DFT results

1. YAP (YAlO₃): r2SCAN net moment 0.0 μB/atom
2. NaCl-type TlI: r²SCAN+rVV10 net moment 0.0 μB/atom
3. lanthanum scandium oxide La₃Sc₅O₁₂ (Ia3̄d): r2SCAN net moment 0.0 μB/atom
4. intermetallic V₆CoNi (Pm3̄): r2SCAN net moment 0.0 μB/atom
5. Ba₃Sc₂O₅Br₂ (I4/mmm): HSE06+D3 net moment 0.0 μB/atom
6. lithium vanadium fluoride Li₂VF₅ (C2/c): r²SCAN+U net moment 0.0 μB/atom
7. Ag6CrCl12 (R-3): r2SCAN (remark: the magnetic order is undecided) net moment 0.1 μB/atom
8. Cr2Ta2O11 (R-3m): r2SCAN net moment 0.0 μB/atom